wurtzite ZnO with Cd on 8.33% of the cation sites, (0001) film at -1% biaxial strain, one quasi-random Zn44Cd4O48 cell; DFT-LDA (remark: not checked against measurements); k_t²: 6.3 %